DFT results

r2SCAN+rVV10 gives an adsorbed Al monomer on compressively strained Ru(0001) (3%, biaxial) an adatom–Ru bond length (shortest) at the most stable site of 2.46 angstrom, a h$_{ad}$ at the global-minimum site (zero at the clean surface's outermost atom) of 1.91 angstrom, a net atomic charge from Bader analysis at the most stable site of 1.18 e, a magnitude of the Hirshfeld atomic spin population N↑ − N↓ of the adatom at the minimum-energy site of 0.00 μB and a relative energy of the hcp site with respect to the fcc site of -0.083 eV.